r²SCAN gives tetragonal Ti3NbC2N2 (space group P4mm) (on the lattice of Ti3VC2N2) an electrons' mean free path at 300 K of 4.375 nm.
r²SCAN predicts that cubic SnY3C (space group Pm-3m) has an electrons' mean free path at 300 K of 7.024 nm.